| compound | case | theory | remark | decimal log of the ratio of uptake rates on WC(0001) and on SiO2 at 150 °C |
|---|---|---|---|---|
| bare WC(0001), ending in W versus amorphous SiO2 with 4.1 OH per nm² | initial uptake of tricarbonyl(trimethylenemethane)ruthenium with no inhibitor, precursor partial pressure 10 Pa | transition-state theory on rev-vdW-DF2//r²SCAN+rVV10 (no better than guessing on published processes) | this method missed its lab check on sticking probabilities; first steps on ideal surfaces, not a film's selectivity; one patch of a glass that a learned potential made; the reference surface relaxed to a lower form; the slab has a lower form; this approach missed its lab check on selectivity; uptake on WC(0001) may be too high | 8.7 |